First-principles data

r2SCAN+SOC run on Au2BiGe2Sb (Pm, no. 6), uniaxial [001] strain of -1% finished: volume = 22.9 Å³/atom
rVV10 run on AlInSe3 (C2/m, no. 12), at 3 GPa finished: volume = 25.3 Å³/atom
HSE03 run on Zr2InN (R-3m) finished: calculated band gap = 0.00 eV
MS-B86bl run on Na2ScSbTe4 (P2/m) finished: energy of formation = -0.87 eV/atom
PET-OMat-S (machine-learned potential) run on CaCr4MnSe8 (F-43m, no. 216), uniaxial [111] strain of +0.5% finished: lowest optical phonon at the zone centre (negative if imaginary) = 74.18 cm⁻¹
r2SCAN+SOC run on Cl6HOs (C2/m, no. 12), at 2 GPa finished: largest spin moment on one atom = 1.779 μB, largest orbital moment on one atom, in size = 0.022 μB
r²SCAN run on AuI2Rb3 (Immm, no. 71) finished: energy of formation = -1.31 eV/atom
HSE06 run on CsRbCaBrI3 (Imm2), on the lattice of CsRbCaClI3 finished: calculated band gap = 4.95 eV